formula & system & theory & remark & ΔE$_{B}$(In 3d) with respect to the pristine-film In average [eV] \\
\hline
low-density non-crystalline InGaZnO$_{4}$ (mass density 5.53 g/cm³) & In atom (neighbours O at 2.05, 2.15, 2.17 and 2.21 Å; H at 1.81 Å; nearest metal Zn at 3.20 Å; 1.81 Å from the defect) at an O vacancy holding one H (charge +1; as H on metal; the missing O was bonded to 2 In and 1 Zn; nearest metals In at 1.9 Å, In at 2.0 Å, In at 3.2 Å, Zn at 3.4 Å and In at 3.4 Å) & LAK ΔSCF on r²SCAN geometries & not checked against measurements; a learned potential made the glass; includes a lasting rearrangement of the glass; without the cell's charged background, about 0.2 eV higher per unit of positive charge & -0.12 \\